First-principles data

## KCrTeO6 in P312, at 5 GPa
PBEsol results
volume: 13 A^3/atom

## Ni4PdSr in P-6m2
r²SCAN results
electronic density of states near the Fermi level (within about 0.2 eV): 0.830 states/eV per atom
DOS spin polarization near E_F: -69.08 %
largest local magnetic moment (spin contribution): 0.653 μ_B

## C24H10F24N10Rh2 in P-1, P = 0.5 GPa
HSE06+D3(BJ) results
remark: doubtful: the cell isn't fully relaxed; without LO-TO splitting
highest-frequency Γ mode without LO–TO splitting: 3331 1/cm

## Ga3B3As4Sb2 in P3m1
MACE-MPA-0 (machine-learned potential) results
volume: 20 A^3/atom